GaInNAs (No. 8), (010) surface plane, slab thickness = 3.7 Å; PBEsol; ionization energy: 5.27 eV
Pt2Ag2Ta (No. 8); r2SCAN; S-wave velocity of the polycrystalline material: 2.126 km s⁻¹; elastic-constant Debye temperature T_D: 280.4 K
LaOH (F-43m), neutral Li interstitial, 24-atom cell; PBEsol+D3; maximum site-projected spin moment: 0.174 Bohr magnetons
HfScN2 (No. 123); optB86b-vdW; N(E) within ~0.2 eV of E_F: 0.214 states/eV per atom; mean Fermi velocity ⟨v_F⟩: 9.037 10⁵ m/s
Sr2CuNi3Sb4 (P-4m2), neutral Ni vacancy (5-fold site), 30-atom cell, from the pure elements; PBEsol; ΔE_f: 0.62 eV
W (Pm-3n), Ag substituting for W (14-fold site), 12.5% Ag; r2SCAN; ⟨d_NN⟩ (dopant site, 14-fold coordination): 2.943 angstrom; relative change in mean atomic volume: 0.595 %
AlMo4S8 (No. 119), (001) surface plane, slab thickness = 14.5 Å; HSE06; ionization energy: 5.64 eV
ordered Mg2In2.5Ga0.5 (No. 2), (001) surface plane, slab thickness = 13.5 Å; r2SCAN; work function φ: 3.87 eV
ordered Ta0.5Nb0.5N (No. 187); MACE-MPA-0 (machine-learned potential) (remark: without LO-TO splitting); maximum zone-center phonon frequency (no LO-TO splitting): 566 cm-1
V2CS2 (No. 164); rMS-RPBEl (remark: doubtful: it includes the strain energy of another functional's geometry); heat of formation: -0.70 eV per atom
TiWHf2O8 (No. 6), N on the O site (NO) (site 6 of 8), 1/16 substitution; BEEF-vdW (remark: doubtful: it includes the strain energy of another functional's geometry); substitution energy E_sub: 2.16 eV
CaMgAuAl (C2/m), (100) surface, 10.3 Å film; HSE12s; work function φ: 2.45 eV
Sn3S4Se2, neutral antisite S on the Se sublattice (SSe) in a sheet, supercell of 36 atoms; r2SCAN+D3(BJ) (remark: doubtful); conduction band minimum below the vacuum level: 5.12 eV
hexagonal LiO, Fe on the Li site (FeLi) (site 1 of 2), 1/36 substitution; r2SCAN; total spin magnetic moment of the cell: 3 Bohr magnetons; maximum site-projected spin moment: 3.384 Bohr magnetons
Ag2SO3 (No. 14), Bi on the S site (BiS), 1/8 substitution; r2SCAN; lattice parameter a: 4.589 angstrom; cell parameter along the b axis: 7.963 angstrom; c: 10.54 angstrom; ⟨d_NN⟩ (dopant site, 3-fold coordination): 2.064 angstrom; relative change in mean atomic volume: 1.527 %
Ni3Co3W2 (No. 155); HSE06; N(E) within ~0.2 eV of E_F: 0.339 states/eV per atom